Simulation summary

r2SCAN+SOC gives ordered Hf0.75Ti0.25S2 (R-3m, rhombohedral) an average electron effective mass of 0.62 m_0.
r2SCAN+D3(BJ) predicts that Ge3As2P (C2/m, monoclinic) (remark: doubtful) has an average electron effective mass of 0.40 m_0.
DFT (r2SCAN) gives RbKScSbTe4 (P2/m, monoclinic) an average electron effective mass of 0.24 m_0.
DFT (PBEsol) predicts that CaLaGaS4 (P21/m, monoclinic) has an average electron effective mass of 0.50 m_0.
HISS predicts that SrThBr6 (Pmma, orthorhombic) has an average electron effective mass of 1.31 m_0.
DFT (PBEsol) gives TlHgInBr5Cl (P1, triclinic) (remark: doubtful: this method may have relaxed the cell to another structure than the given one) an average electron effective mass of 0.56 m_0.
DFT (PBEsol) predicts that SiO2 (silica) (P1, triclinic) has an average electron effective mass of 0.59 m_0. Experiment gives SiO2 (amorphous) an electron mass of 0.5 m_e (film, tunnelling effective mass, thermally grown thin oxide, Fowler-Nordheim tunnelling).
DFT (LDA) predicts that an ultrathin sheet of HfSn2S4Se2 (C2/m, monoclinic) (1L nanosheet) (remark: doubtful: the gap is so narrow that the bands may be inverted) has an average electron effective mass of 0.55 m_0.
DFT (r2SCAN) predicts that ordered Mg0.5Zn0.5Se (Pmc21, orthorhombic) has an average electron effective mass of 0.18 m_0.
DFT (PBEsol) gives LiBaBi (P63/mmc, hexagonal) an average electron effective mass of 0.31 m_0.
N12 predicts that Rb2AsOF5 (I4mm, tetragonal) has an average electron effective mass of 0.97 m_0.
DFT (r2SCAN) predicts that SrSnS2 (Pmn21, orthorhombic) has an average electron effective mass of 0.22 m_0.
r2SCAN+D3(BJ)-ATM gives CdI2-type calcium iodide an average electron effective mass of 0.75 m_0.
DFT (r2SCAN) gives In3GaAlSb5 (Imm2, orthorhombic) an average electron effective mass of 0.03 m_0.
MS0 gives MgBiO3 (R-3, rhombohedral) an average electron effective mass of 0.63 m_0.
N12 predicts that Y2Ga4ScAlN8 (Amm2, orthorhombic) has an average electron effective mass of 0.25 m_0.
r2SCAN+D3(BJ) predicts that In6AlGaSe6S2 (P1) has an average electron effective mass of 0.16 m_0.
hybrid DFT (HSE06) gives Pb6Se5S (P-62m, hexagonal) (remark: doubtful: the gap is so narrow that the bands may be inverted) an average electron effective mass of 0.06 m_0.
DFT (PBEsol) predicts that ScNbCo2Sb2 (Pmn21, orthorhombic) has an average electron effective mass of 1.32 m_0.
DFT (r2SCAN) gives SrSbO2Cl (P21/m, monoclinic) an average electron effective mass of 0.94 m_0.
SCAN+rVV10 gives Cd2Mg3ZnO6 (Cm, monoclinic) an average electron effective mass of 0.28 m_0.
AM05 predicts that Ba2YInAg2S2Se4 (C2/m, monoclinic) has an average electron effective mass of 0.18 m_0.
hybrid DFT (HSE06) gives an ultrathin sheet of CoI3 (C2/m, monoclinic) (1L nanosheet) (remark: doubtful) an average electron effective mass of 8.21 m_0.
HSEsol predicts that TiSnPtS6 (R3, rhombohedral) has an average electron effective mass of 1.13 m_0.